Computed values

LiScRhSb in F4̄3m, #216 / r2SCAN / hole mass (harmonic mean over directions): 0.329 m_e / shear modulus (Hill average): 60.49 GPa / Young's modulus (Hill average): 154.7 GPa / elastic constant C11: 166.5 GPa / elastic constant C12: 91.56 GPa
Al₃PAsSb in P3m1, #156 / PBEsol / hole mass (harmonic mean over directions): 0.245 m_e / shear modulus (Hill average): 36.39 GPa / Young's modulus (Hill average): 92.60 GPa / elastic constant C11: 122.3 GPa / elastic constant C12: 42.43 GPa
Ca₂TeCl₂ in P3̄m1, #164 / r2SCAN+D3(BJ) (remark: doubtful) / hole mass (harmonic mean over directions): 0.645 m_e
LaYAl₂O₆ in Imm2, #44 / PBEsol (remark: doubtful) / hole mass (harmonic mean over directions): 1.021 m_e
ordered In₀.₇₅Ga₀.₂₅Se in P3m1, #156, -2.4% uniaxial strain along [11-20] / LDA / hole mass (harmonic mean over directions): 0.133 m_e
LaInTeSe in R3m, #160 / PBEsol / hole mass (harmonic mean over directions): 0.231 m_e
LuTaSe₄ in P2/c, #13 / rSCAN / hole mass (harmonic mean over directions): 0.336 m_e
C₆H₁₄Se₅ in C2, #5, at 3 GPa / MS-B86bl (remark: doubtful) / hole mass (harmonic mean over directions): 1.377 m_e
lithium niobite (LiNbO₂), +1.5% uniaxial strain along [1-100] / mTASK / hole mass (harmonic mean over directions): 0.635 m_e
ScHfTaO₆ in P3̄1c, #163 / TPSS / hole mass (harmonic mean over directions): 1.129 m_e
Sb₂S₃ in P2₁/m, #11 / r2SCAN+D3(BJ) / hole mass (harmonic mean over directions): 0.260 m_e / median energy of the optical transitions: 3.106 eV
TiGeO₄ in I4̄, #82, +1.5% biaxial strain in the (001) plane / PBEsol (remark: doubtful) / hole mass (harmonic mean over directions): 3.084 m_e